First-principles data

## bare β-Si₃N₄ (101̄0) surface, surface N atom (bonded to 2 Si, and to B of the adsorbate; level with the adsorbate-free surface's top heavy atom) beside reacted BCl3 (split into BCl2 (on N) and Cl (on Si)), 0.76 nm⁻² coverage
r²SCAN on r²SCAN+rVV10 geometries results
remark: other products may be lower
Bader charge on N in the ground state: -2.25 e
net Bader charge of the core-ionized nitrogen atom, core-hole charge included: -1.72 e

## beta-gallium(III) oxide in C2/m, no. 12, substitutional potassium on the gallium site (KGa), octahedrally coordinated Ga site, q = -2, defect density 1e20 cm⁻³, without phonon-carrier scattering, orientation-averaged
PBEsol (partly with r²SCAN force constants) + T-matrix and Boltzmann transport results
remark: the same calculation in r2SCAN missed its lab check on dopants that give free carriers; the defect's scattering is probably a little low
lattice thermal conductivity at room temperature with defect scattering from force-constant changes only: 12.6 W/(m K)

## vacuum-separated ZrO₂ (001) slab containing 6 cation planes and constructed from the non-centrosymmetric orthorhombic structure (space group Pca2_1), polar c axis, 1×2 cell, 2 OH⁻ on the P+ face and 2 H⁺ on the P− face, 2 La_Zr + 1 V_O per 53 Å² cell, La in the outermost cation layer of the P+ face
LDA on r²SCAN+rVV10 geometries results
remark: not checked against measurements
La dissolution energy from hexagonal-phase La₂O₃, with monoclinic ZrO₂ as by-product: -0.737 eV per La

## single W atom adsorbed on the Ta(110) surface at a biaxial tensile strain of 3%
r²SCAN+rVV10 results
remark: the program warned about an electronic state
minimum adatom–Ta distance in the ground-state adsorption geometry: 2.50 Å
adsorption height at the most stable site, measured from the clean surface's topmost atom: 1.52 Å
net Bader charge at the lowest-energy adsorption site: -0.75 e
abs(m_s) of the adatom from Hirshfeld partitioning, lowest-energy adsorption site: 0.01 μB

## monoclinic ZrO2 in P21/c, Si on Zr's site next to Sr on Zr's site, charge -1, spin 1/2, about C1 symmetry, nucleus: O with 3 Zr at 2.03 to 2.14 Å, 2.68 Å from the atom with the most spin
DD-PBE0 on HSE06 geometries results
remark: this charge is never the stable one
isotropic hyperfine parameter a for ¹⁷O: -6.74 MHz
¹⁷O anisotropic HFCC A_aniso (A∥ = A_iso + 2A_aniso): -5.46 MHz
¹⁷O quadrupole coupling constant: -0.51 MHz
spin density integrated over the atom's Voronoi cell: 0.031 electrons

## wurtzite zinc oxide, copper-sulfur pair (CuZn–SO), charge +1, spin 1, about Cs symmetry, nucleus: Cu with 3 O at 1.88 to 1.90 Å and 1 S at 2.24 Å, part of the defect and with the most spin
PBEsol on HSE06 geometries results
remark: another electronic state than HSE06's
spin density integrated over the atom's Voronoi cell: 0.699 electrons

## 2×1-reconstructed Ge(001), otherwise H-terminated, reaction SnH4(g) → SnH3* + H* (dissociative adsorption; SnH3 goes to the Sn atom and H to the Ge atom) at the two atoms of one dimer (bare Ge and bare Sn), surface supercell of 2.56 nm²
RPBE//r²SCAN+rVV10 results
remark: r2SCAN+rVV10 missed its lab check on barriers; the saddle covers only part of the step
activation barrier relative to the adsorbed state: 0.18 eV
E_TS − E(separated reactants): 0.24 eV

## amorphous multicomponent oxide with In, Ga and Zn cations in a mole ratio of 5:1:6, In atom (neighbours O at 2.03, 2.16, 2.17, 2.18, 2.25 and 2.36 Å; nearest metal In at 3.15 Å; 5.31 Å from the defect) at an O vacancy with one H 4.0 Å away (charge 0; as H on metal; the missing O was bonded to 4 Zn; the metals nearest to the vacant site are Zn at 1.7 Å, Zn at 1.9 Å, Zn at 2.0 Å, In at 2.5 Å and Zn at 3.2 Å)
LAK on r²SCAN geometries results
remark: a learned potential made the glass; it may ionize in a larger cell; this form is never the stable one in HSE06
N_s↑ − N_s↓ in the atom's PAW sphere: 0.003 electrons
p-orbital spin population in the atom's PAW sphere: 0.002 electrons
d-orbital spin population in the atom's PAW sphere: 0.001 electrons